Computed values

According to BEEF-vdW, intermetallic Ti<sub>4</sub>Cu<sub>3</sub>Hg in No. 139 has a mean atomic volume of 15.7 Å³/atom.

According to PET-OMat-S (machine-learned potential), intermetallic Au<sub>4</sub>Cu in No. 139 has a shear modulus (VRH average) of 14.03 GPa, a Young's modulus (Voigt–Reuss–Hill average) of 40.66 GPa, a C11 of 144.5 GPa, a C12 of 123.5 GPa, a C13 of 130.8 GPa and a C33 of 141.7 GPa.